First-principles data

PET-OMAD-S (machine-learned potential) predicts that Mg3Y2Zr (P4/mmm) has an elastic constant C44 of 46.81 GPa and a Poisson's ratio (Hill average) of 0.280. BEEF-vdW predicts that trigonal TiTaAlC (No. 164) has a theoretical band gap of 0.00 eV. DFT-HSE06 predicts that cubic Sr6GeO8 (No. 225) has a theoretical band gap of 3.18 eV. r2SCAN+D3(BJ)-ATM predicts that trigonal HgMg3Se3Te (No. 156) has a theoretical smallest direct gap of 1.022 eV. PET-OMat-S (machine-learned potential) predicts that rhombohedral In4NAs3 (No. 160) has a volume of 26.1 Å³/atom. PET-OMat-S+D3(BJ) (machine-learned potential) predicts that K2HfI6 (R-3) has a lowest optical phonon at the zone centre (negative if imaginary) of 11.96 cm⁻¹. r2SCAN+D3(BJ)-ATM gives orthorhombic Ba2Y2O5 (No. 46) a formation energy of -3.40 eV/atom. DFT (LDA) predicts that Ta7In (Fm-3m) (on the lattice of Zr7In) has a theoretical band gap of 0.00 eV. DFT (LDA) predicts that trigonal Al3PAs2 (No. 156) has a lowest optical phonon at the zone centre (negative if imaginary) of 47.46 cm⁻¹. r2SCAN0 predicts that trigonal Ga2AlAs3 (No. 156) (in the Ga2AlP3 lattice) has a theoretical smallest direct gap of 3.441 eV. DFT (LDA) gives rhombohedral HgCd3ZnTe5 (No. 160) a volume of 32.2 Å³/atom. DFT-HSE06 gives InAl3P3As (P3m1) a theoretical band gap of 2.12 eV.